[PBE+D3(BJ)] WSTe [P-3m1], sheet, 3 layers: mh* (harmonic average over directions) = 0.463 m_e
[optB88-vdW] LaFeSi, (100) film, about 8 Å thick (on the ordered crystal's own axes): average DOS within approximately ±0.2 eV of the Fermi level = 1.180 states/eV per atom